DFT results

Compound  System  Method  Remark  Hf 4f7/2 BE (vs. E_vac of the adsorbate-free surface, one-point calibration to experiment) [eV]
hydroxylated monoclinic HfO2(001), with 7.6 bridging OH per nm²  surface Hf atom (bonded to 6 O, and to F of the adsorbate; 1.1 Å below the adsorbate-free surface's top heavy atom) beside intact adsorbed XeF2, coverage 0.95 per nm²  r2SCAN ΔSCF on r2SCAN+rVV10 geometries  its lab check passed, but had no case like this; its calibration, in a metal, may not carry over; at best metastable, as a reacted form is lower; less sure for a transition metal in a compound  21.44